{"formula": "Zr₂Ta₂GaB₆", "sg": "#166", "case": "(0001) facet", "xc": "r²SCAN", "surface energy σ [J/m²]": 2.08}
{"formula": "film of AlTi on a-HfO₂", "xc": "r²SCAN", "remark": "a learned potential made the glass; this method failed a lab check: effective work function on HfO₂", "eWF [eV]": 3.60}
{"formula": "interface of Ge₁₋ₓSnₓ (x = 0.125) with Si₁₋ₓSnₓ (x = 0.125) on Si₀.₃₇₅Ge₀.₆₂₅(001)", "xc": "HSE06+SOC", "electron barrier from Ge₀.₈₇₅Sn₀.₁₂₅ into Si₀.₈₇₅Sn₀.₁₂₅ [eV]": -0.300, "hole barrier from Ge₀.₈₇₅Sn₀.₁₂₅ into Si₀.₈₇₅Sn₀.₁₂₅ [eV]": 0.809, "computed energy gap of Si₀.₈₇₅Sn₀.₁₂₅ [eV]": 0.830}
{"formula": "cubic KZnF₃(100) on top of orthorhombic BaTiO₃(100)", "xc": "r²SCAN+rVV10 with HSE06 band edges", "hole barrier from KZnF₃ into BaTiO₃ [eV]": -1.95, "electron barrier from BaTiO₃ into KZnF₃ [eV]": 0.912}
{"formula": "sulvanite-type Cu₃TaTe₄(110) on a cubic TiNiSn(110) substrate", "xc": "r²SCAN+rVV10", "work of separation [J/m²]": 1.56, "shortest nearest-neighbour distance across the interface [Å]": 2.45, "interfacial dipole [eV]": 0.644}
{"formula": "ZnS(110) covered by Sr", "xc": "r²SCAN with HSE06 band edges", "remark": "this method failed a lab check: a barrier's change between two contacts on one III–V crystal; this method failed a lab check: a barrier's change between two nitrides or other such compounds on Si or Ge", "n-SBH [eV]": 0.694, "p-SBH [eV]": 2.66}
{"formula": "β-Al0.5Ga1.5O3/β-AlIn0.25Ga0.75O3 on β-Ga2O3(001)", "xc": "a dielectric-dependent hybrid+SOC", "electron barrier from β-Al₀.₅Ga₁.₅O₃ into β-AlIn₀.₂₅Ga₀.₇₅O₃ [eV]": 0.166, "computed energy gap of β-Al₀.₅Ga₁.₅O₃ [eV]": 5.39, "computed energy gap of β-AlIn₀.₂₅Ga₀.₇₅O₃ [eV]": 5.71}
{"formula": "hexagonal Co(0001) on a cubic MgS(100) substrate", "xc": "r²SCAN+rVV10", "remark": "this method failed a lab check: work of separation", "work of separation [J/m²]": 1.15}